Computed values

Within r2SCAN on r2SCAN+rVV10 geometries, a surface Pt atom (bonded to 9 Pt, and to O of the adsorbate; 0.1 Å above the adsorbate-free surface's top heavy atom; one of 3 alike) beside reacted H2O2 (split into 2 × OH (on Pt)) on uncovered (111) face of platinum (at a coverage of 0.94/nm²) (remark: other products may be lower) is found to have a Bader charge of Pt (ground state) of 0.18 e, a Bader charge of Pt (with the core hole, counting its charge) of 0.20 e and a range of the initial-state Pt 4f7/2 shifts over the like atoms (highest less lowest) of 0.17 eV. Within r2SCAN meta-GGA, Pt migration by the vacancy mechanism in ScAl in Pm-3m (on Al's site, paired with a vacancy of Al) is found to have a Bader charge of Pt (at the transition state) of -2.57 e, a magnetic moment of Pt (at the transition state) of 0 μB, a relaxation volume (at the transition state) of 5.6 Å³, a shortest Pt-Sc distance (at the transition state) of 2.76 Å and a shortest Pt-Al distance (at the transition state) of 3.08 Å.